{"compound": "rhombohedral perovskite caesium germanium bromide(011̄5) slab", "method": "r²SCAN+rVV10", "E_surf [J/m2]": 0.21}
{"compound": "PdSi₂P₃(132) slab", "space_group": "Imm2", "method": "r²SCAN", "E_surf [J/m2]": 0.84}
{"compound": "Cs₂Cu₂TiTe₄(021) slab", "space_group": "C222", "method": "r²SCAN", "E_surf [J/m2]": 0.34}
{"compound": "powellite (calcium molybdate)", "system": "(101) surface plane", "method": "r²SCAN", "E_surf [J/m2]": 0.67}
{"compound": "TiCr₃Al₂(101̄2) slab", "space_group": "P3̄m1", "method": "r²SCAN", "E_surf [J/m2]": 2.02}
{"compound": "A15 Nb₃In(111) slab", "method": "r²SCAN", "E_surf [J/m2]": 2.00}
{"compound": "V9TlSn2", "space_group": "P-3c1", "system": "(10-11) surface", "method": "r²SCAN", "E_surf [J/m2]": 1.89}
{"compound": "Y₃Zr₂N₄(011̄4) slab", "space_group": "P3̄m1", "method": "r²SCAN+rVV10", "E_surf [J/m2]": 1.48}